{"formula": "NiPd2RuGe2", "sg": "#115", "case": "(001) face, 19.2 Å film", "xc": "DFT (PBEsol)", "DOS near EF (about ±0.2 eV) [states/eV per atom]": 0.853}
{"formula": "PdIr", "sg": "#123", "xc": "DFT (PBEsol)", "ρ0 × λ (∥ c) [10⁻¹⁶ Ω m²]": 4.683, "mixing enthalpy (reference states: Pd and Ir, both in space group Fm-3m) [meV per atom]": 175.0}
{"formula": "ordered In0.5Al0.5N", "sg": "#156", "case": "(11-20) face, 6.7 Å film", "xc": "DFT (PBE)", "mean NN distance [Å]": 1.914, "film thickness (nucleus to nucleus) [Å]": 5.348, "smallest interatomic separation [Å]": 1.817}
{"formula": "fcc Pd", "case": "(111) face, 9.0 Å film", "xc": "DFT (LDA)", "remark": "doubtful: it includes the strain energy of another functional's geometry", "surface energy σ [J m⁻²]": 1.89, "observed": "Pd (fcc, Fm-3m): mean surface energy 2.1 J/m²"}
{"formula": "ZrHfSi2O8", "sg": "#119", "xc": "HSE06@PBE", "calculated widest DOS gap near the Fermi level EF [eV]": 6.956, "calculated HOMO-LUMO gap [eV]": 6.956}
{"formula": "Ta4GeC3", "sg": "#215", "case": "Vac_Ge^{0} defect, 64-atom cell", "xc": "DFT (LDA)", "DOS near EF (about ±0.4 eV) [states/eV per atom]": 0.451}
{"formula": "ordered In0.75Ga0.25Se", "sg": "#156", "case": "Vac_Ga^{0} defect, 32-atom cell, from the pure elements", "xc": "r²SCAN+rVV10", "formation enthalpy [eV]": 2.39}
{"formula": "NbZrTi2O8", "sg": "#21", "xc": "DFT (r2SCAN)", "remark": "doubtful: it includes the strain energy of another functional's geometry", "formation enthalpy [eV per atom]": -3.24}
{"formula": "CuPt-ordered Ga2PAs", "sg": "R3m", "xc": "DFT (PBEsol)", "cell length a [Å]": 3.922, "cell length c [Å]": 19.23, "mass per unit volume [g/cm³]": 4.773, "mean NN distance [Å]": 2.379, "smallest interatomic separation [Å]": 2.355}
{"formula": "Pt2Si", "sg": "I4/mmm", "xc": "revPBE", "DOS near EF (about ±0.2 eV) [states/eV per atom]": 0.255, "Fermi velocity averaged over the Fermi surface [10⁵ m/s]": 10.54}
{"formula": "In2Sr", "case": "(10-10) slab, about 9 Å thick", "xc": "DFT (PBE)", "remark": "doubtful", "DOS near EF (about ±0.2 eV) [states/eV per atom]": 0.849}
{"formula": "Al3N2P", "sg": "#44", "case": "Vac_P^{0} defect, 30-atom cell", "xc": "DFT (PBE)", "remark": "doubtful", "net spin magnetization integrated over the cell [μB]": 0.999}
{"formula": "Hf2ZnHgO6", "sg": "R3", "xc": "DFT (PBEsol)", "harmonic average of the effective mass of holes over crystal directions [m_e]": 1.401}
{"formula": "Pd2Pt", "sg": "#164", "case": "Vac_Pt^{0} defect, 24-atom cell, Pd-rich", "xc": "DFT (PBE)", "formation enthalpy [eV]": 0.98}
{"formula": "RbNbO3", "sg": "P4mm", "xc": "HSE06@PBE", "calculated electronic band gap [eV]": 3.59}
{"formula": "NbSiAs", "sg": "P4/nmm", "case": "Zr substituting for Nb, 1 in 8", "xc": "DFT (PBEsol)", "DOS near EF (about ±0.4 eV) [states/eV per atom]": 0.243}
{"formula": "hexagonal MgCsCl3", "sg": "#194", "case": "(11-20) face, 14.9 Å film", "xc": "PET-OMat-S (machine-learned potential)", "surface energy σ [J m⁻²]": 0.13}
{"formula": "Al2B2N2AsP", "sg": "#187", "case": "Te_P defect, 1 in 4", "xc": "PBE+D3(BJ)", "substitutional energy [eV]": 2.88}
{"formula": "AlInCu2O4", "sg": "#164", "case": "(10-10) face, 8.0 Å film", "xc": "DFT (PBEsol)", "IP [eV]": 4.92}
{"formula": "ZnMg2O3", "sg": "#164", "case": "(10-10) face, 10.3 Å film", "xc": "DFT (PBEsol)", "remark": "doubtful: it includes the strain energy of another functional's geometry", "surface energy σ [J m⁻²]": 3.13}
{"formula": "NbCu3Se2S2", "sg": "#35", "xc": "DFT (PBEsol)", "cell length a [Å]": 7.650, "lattice constant b [Å]": 7.909, "cell length c [Å]": 5.496}
{"formula": "OsMg2H6", "sg": "#225", "case": "(111) face, 3.8 Å film", "xc": "DFT (PBEsol)", "film thickness (nucleus to nucleus) [Å]": 2.239, "smallest interatomic separation [Å]": 1.705}
{"formula": "SnCuAg2", "sg": "#6", "case": "(010) face, 6.9 Å film", "xc": "MACE-MPA-0 (machine-learned potential)", "surface energy σ [J m⁻²]": 0.60}
{"formula": "Cu2O", "sg": "#224", "case": "Vac_Cu^{0} defect, 24-atom cell, O-rich", "xc": "PBE+D3(BJ)", "remark": "doubtful: it includes the strain energy of another functional's geometry", "formation enthalpy [eV]": -0.29}